Calculated properties

When the Cl_O-Hᵢ associate in sapphire (alumina) (charge +1, spin 1/2, about C1 symmetry, nucleus: O with 4 Al at 1.86 to 1.98 Å and 1 H at 2.03 Å, 2.03 Å from the atom with the most spin) is calculated with DD-PBE0 on HSE06 geometries (remark: this charge is never the stable one), the isotropic ¹⁷O hyperfine coupling a is -35.4 MHz, the axial ¹⁷O hyperfine coupling b (A∥ = a + 2b) is -9.19 MHz, the quadrupole coupling eQVzz/h of ¹⁷O is 2.23 MHz and the net spin on the atom (in its Voronoi cell) is 0.049 electrons. When Fe_Si in α-quartz silica (charge -1, spin 5/2, about C2 symmetry, nucleus: O with 2 Si at 1.60 to 1.63 Å, 4.03 Å from the atom with the most spin, mean of 2 alike) is calculated with HSE06, the isotropic ¹⁷O hyperfine coupling a is -0.30 MHz, the axial ¹⁷O hyperfine coupling b (A∥ = a + 2b) is -0.21 MHz, the quadrupole coupling eQVzz/h of ¹⁷O is -5.14 MHz, the field-gradient asymmetry η is 0.30, the net spin on the atom (in its Voronoi cell) is 0.002 electrons and the net p spin on the atom (in its PAW sphere) is 0.002 electrons. We ran PBEsol on HSE06 geometries on F on O's site next to interstitial H in monoclinic HfO2 in P21/c (charge -1, spin 1/2, on the O site with 3 Hf at a mean 2.08 Å, about C1 symmetry, nucleus: O with 3 Hf at 2.01 to 2.11 Å, 3.53 Å from the atom with the most spin) (remark: this charge is never the stable one) and found that its isotropic ¹⁷O hyperfine coupling a is -3.99 MHz, its axial ¹⁷O hyperfine coupling b (A∥ = a + 2b) is -2.84 MHz, its quadrupole coupling eQVzz/h of ¹⁷O is 0.70 MHz and its net spin on the atom (in its Voronoi cell) is 0.051 electrons. When As_O in zincite (zinc oxide) (charge +1, spin 1, about C1 symmetry, nucleus: O with 4 Zn at 1.93 to 2.00 Å, 3.26 Å from the atom with the most spin, mean of 3 alike) is calculated with r²SCAN on HSE06 geometries (remark: in a test radical the isotropic part was over 25% off the all-electron value), the isotropic ¹⁷O hyperfine coupling a is -10.1 MHz and the axial ¹⁷O hyperfine coupling b (A∥ = a + 2b) is -4.97 MHz. We ran DD-PBE0 on HSE06 geometries on V_La in hexagonal lanthanum oxide (charge 0, spin 1/2, about C1 symmetry, nucleus: O with 1 O at 1.33 Å and 5 La at 2.78 to 2.91 Å, 1.33 Å from the atom with the most spin) (remark: a lower, rearranged state exists; the state is in doubt) and found that its isotropic ¹⁷O hyperfine coupling a is -30.9 MHz, its axial ¹⁷O hyperfine coupling b (A∥ = a + 2b) is -67.6 MHz and its net spin on the atom (in its Voronoi cell) is 0.383 electrons. We ran PBEsol on HSE06 geometries on Fe_Sn in rutile tin dioxide in P4₂/mnm (charge 0, spin 2, about D2h symmetry, nucleus: O with 2 Sn at 2.03 to 2.04 Å and 1 Fe at 2.06 Å, 2.06 Å from the atom with the most spin, mean of 2 alike) and found that its isotropic ¹⁷O hyperfine coupling a is -22.4 MHz, its axial ¹⁷O hyperfine coupling b (A∥ = a + 2b) is -2.46 MHz, its quadrupole coupling eQVzz/h of ¹⁷O is 6.05 MHz and its net spin on the atom (in its Voronoi cell) is 0.120 electrons. When C_O in magnesium oxide (MgO) in Fm3̄m (charge +3, spin 1/2, about Cs symmetry, nucleus: O with 6 Mg at 1.99 to 2.15 Å, 3.94 Å from the atom with the most spin, mean of 2 alike) is calculated with HSE06 (remark: this charge is never the stable one), the isotropic ¹⁷O hyperfine coupling a is -0.88 MHz, the axial ¹⁷O hyperfine coupling b (A∥ = a + 2b) is -0.44 MHz, the quadrupole coupling eQVzz/h of ¹⁷O is -0.42 MHz, the field-gradient asymmetry η is 0.53, the net spin on the atom (in its Voronoi cell) is 0.002 electrons and the net p spin on the atom (in its PAW sphere) is 0.001 electrons. We ran DD-PBE0 on HSE06 geometries on Nᵢ in β-gallium oxide in C2/m (charge +1, spin 1, about Cs symmetry, nucleus: O with 3 Ga at 1.84 to 1.94 Å, 3.4 Å from the atom with the most spin, mean of 2 alike) and found that its isotropic ¹⁷O hyperfine coupling a is -3.90 MHz, its axial ¹⁷O hyperfine coupling b (A∥ = a + 2b) is -1.34 MHz, its quadrupole coupling eQVzz/h of ¹⁷O is 5.78 MHz and its net spin on the atom (in its Voronoi cell) is 0.013 electrons.